Calculated properties

| formula | space group | system | theory | remark | electron affinity (EA) [eV] | lab value |
|---|---|---|---|---|---|---|
| rock-salt RbH | Fm-3m | (110) surface, 10.5 Å film | PBE+D3(BJ) | - | 0.95 | - |
| InGa₂AlSb₄ | P3m1 | (11-20) face, film thickness 6.6 Å | HSE06+D3(BJ) | - | 4.30 | - |
| CuPt-type GaAs₀.₅Sb₀.₅ | - | (11-20) face, film thickness 8.3 Å | DFT-PBE | - | 3.73 | - |
| PbSbO₂Br | I4mm | (100) face, film thickness 7.9 Å | DFT-PBE | - | 3.55 | - |
| HgSe | - | (110)-cut slab, around 9 angstroms thick, outermost selenium swapped out for sulfur | DFT-PBEsol | - | 4.96 | - |
| ilmenite-type CdTiO₃ | - | (10-11) face, film thickness 8.7 Å | DFT-r2SCAN | - | 3.29 | - |
| Cd2HgS2Se | P3m1 | (11-20) surface, 4.3 Å film | WC | - | 4.14 | - |
| Sb₂SeTe₂ | R3m | isolated sheet, layer count 1 | PBE+D3(BJ) | doubtful | 4.54 | - |
| α-Bi₂Se₃ | - | isolated sheet, 3-layer slab | PBE+D3(BJ) | - | 5.11 | - |
| SnSSe | Pm | isolated sheet, 2-layer slab | HSE06@PBE | doubtful | 4.89 | - |
| YSc₂N₃ | Cmcm | (001) face, film thickness 11.7 Å | r2SCAN+D3(BJ)-ATM | - | 2.88 | - |
| In2GaAlSb4 | Cm | (010) surface, 6.8 Å film | DFT-r2SCAN | - | 4.52 | - |
| Bi5SbSeTe8 | Cm | sheet, 1 layer | PBE+D3(BJ) | - | 4.40 | - |
| CsRbLu₂Se₄ | C2/m | (010) face, film thickness 6.3 Å | DFT-PBE | - | 2.44 | - |
| Sc₂O₃ | - | (0001)-cut slab, film thickness ~7 Å | DFT-PBE | - | 3.57 | - |
| rock salt SrS | Fm-3m | (001) face, film thickness 9.0 Å | DFT-r2SCAN | - | 1.78 | - |
| MgSiO₃ | - | (100)-cut slab, film thickness ~10 Å, plane indexed on the ordered lattice, Sn replacing the outermost Si atoms | HSE06@PBE | - | 3.63 | - |
| Ca₂NH | P-3m1 | (11-20) face, film thickness 10.4 Å | HSE06@PBE | - | 1.50 | - |
| MgLiP | P-62m | (10-10) face, film thickness 5.7 Å | HSE06@PBE | - | 3.33 | - |
| MnVSi₂ | P2₁ | (100) face, film thickness 4.6 Å | DFT (LDA) | - | 4.77 | - |
| AlB2P3 | Cmc21 | (110) surface, 15.5 Å film | r2SCAN+D4 | - | 4.05 | - |
| YScN₂ | P4/mmm | (110) face, film thickness 4.7 Å | DFT-PBEsol | - | 2.56 | - |
| TiSiC₂ | P6₃mc | (11-20) face, film thickness 4.8 Å | DFT-PBEsol | - | 4.32 | - |
| ThOS | P4/nmm | (100) face, film thickness 7.9 Å | TPSS | - | 2.69 | - |
| Al₄PN₃ | - | isolated sheet | RPBE | - | 3.18 | - |
| MgPb₃I₈ | P2/m | isolated sheet, layer count 1 | PBE0@PBE | - | 2.95 | - |
| MoSeS | C2/m | sheet, 2 layers | optB86b-vdW | - | 4.27 | - |
| C | Fd-3m | (110) face, H-passivated thin film, t = 11.4 Å | DFT-PBE | - | 1.00 | - |
| AlN | - | (10-10) face, film thickness 16.1 Å | PBE+D3(BJ) | - | 2.78 | AlN (wurtzite, P63mc): electron affinity 1.9 eV (298 K) |
| Sr2TiSnO6 | I4/m | (100) surface, 11.2 Å film | DFT-PBEsol | - | 3.58 | - |
| fluorite CdF₂ | - | (111) face, film thickness 12.5 Å | DFT-r2SCAN | - | 4.74 | CdF2 (fluorite, Fm-3m): electron affinity 4 eV (single crystal, photoemission yield) |
| MgO | - | (110) face, film thickness 6.0 Å | PBE+D3 | - | 2.76 | MgO (Fm-3m): electron affinity 1.2 eV |